Simulation summary

The (001) facet of Ni₁₆Pt₁₆Ge₆Si₂₄BAs (P1) (spin-unpolarized) was studied in r²SCAN, where its surface energy σ equals 0.88 J/m^2.
Within r²SCAN, the (100) facet of TaMo₅N₉ (Cm) is found to have a surface energy σ of 2.21 J/m^2.
Within r²SCAN, the (111) facet of La₂Y₅Hf₆N₁₅ (Cm) is found to have a surface energy σ of 1.90 J/m^2.
The (100) surface of LiBa3Cu2Se2SF3 (Pmmn) was studied in r²SCAN, where its surface energy σ equals 0.52 J/m^2.
Within r²SCAN, the (0001) facet of NaLu₂Se₃ (P6₃/mmc) is found to have a surface energy σ of 0.48 J/m^2.
Within r²SCAN, the (-112) facet of Ag₁₅Ge₂P₁₅N₃₂ (P1) is found to have a surface energy σ of 1.32 J/m^2.
Within r2SCAN+rVV10, the (110) facet of Na₄SnSe₄ (P-42₁c) is found to have a surface energy σ of 0.33 J/m^2.
Within r²SCAN, the (111) facet of B2 YZn is found to have a surface energy σ of 1.29 J/m^2.
The (10-3) facet of Ba₂TiO₄ (P2₁/c) was studied in r²SCAN, where its surface energy σ equals 0.71 J/m^2.
Within r²SCAN, the (111) facet of Y₃Pd₅ (Cmcm) is found to have a surface energy σ of 1.26 J/m^2.
Within PBEsol, the (01-14) facet of Co₃Ir₂Zn₂Ga₄ (P-3m1) (spin-unpolarized) is found to have a surface energy σ of 1.56 J/m^2.
Within r²SCAN, the (010) surface of La2Ni2Ir (Cmce) (no spin) is found to have a surface energy σ of 0.87 J/m^2.
The (210) facet of PdPt₃Hg₄ (P4/mmm) was studied in PBEsol, where its surface energy σ equals 1.12 J/m^2.
Within r2SCAN+rVV10, the (012) facet of LaGaTe₂ (P2₁/m) is found to have a surface energy σ of 0.59 J/m^2.
Within r2SCAN+rVV10, the (100) facet of Mg₂HgS₃ (Cmc2₁) is found to have a surface energy σ of 0.54 J/m^2.
Within r²SCAN, the (10-14) facet of ordered Ba₀.₇₅Sr₂.₂₅BiBr₃ (R-3m) is found to have a surface energy σ of 0.26 J/m^2.
Within PBEsol, the (100) facet of LiBiZnO₂(SO₄) (Pnma) is found to have a surface energy σ of 0.40 J/m^2.
The (001) facet of Hf₃TaO₆ (Cmm2) was studied in r²SCAN, where its surface energy σ equals 1.44 J/m^2.
Within r²SCAN, the (001) surface of Rb2WO4 (C2/m) (another cut) is found to have a surface energy σ of 0.31 J/m^2.
Within r²SCAN, the (0001) facet of A-type La₂O₃ is found to have a surface energy σ of 0.80 J/m^2.
The (100) facet of Cu₂Be₃O₅ (I-4m2) was studied in r2SCAN+U, where its surface energy σ equals 1.46 J/m^2.
Within r²SCAN, the (113) facet of Ho₃Ga₅ (Cmcm) is found to have a surface energy σ of 1.30 J/m^2.
Within r2SCAN+U+rVV10, the (001) facet of brannerite-type ZnV₂O₆ (C2/m) is found to have a surface energy σ of 0.88 J/m^2.
Within r²SCAN, the (10-11) facet of TaO (P-62m) (remark: perhaps lowered by a distortion) is found to have a surface energy σ of 0.10 J/m^2.